{"formula": "TaN", "sg": "Fm-3m", "case": "in tension along [111], other stresses relaxed", "xc": "DFT (r2SCAN)", "remark": "in r2SCAN the structure is unstable, or nearly so, even before it's strained", "bond distance r_Ta–N (bond with the largest elongation, ε_tensile = 0%) [Å]": 2.198, "bond distance r_Ta–N (bond with the largest elongation, ε_tensile = 1%) [Å]": 2.199, "bond distance r_Ta–N (bond with the largest elongation, ε_tensile = 2.5%) [Å]": 2.201, "bond distance r_Ta–N (bond with the largest elongation, ε_tensile = 5%) [Å]": 2.206, "bond distance r_Ta–N (bond with the largest elongation, ε_tensile = 7.5%) [Å]": 2.212, "bond distance r_Ta–N (bond with the largest elongation, ε_tensile = 10%) [Å]": 2.218}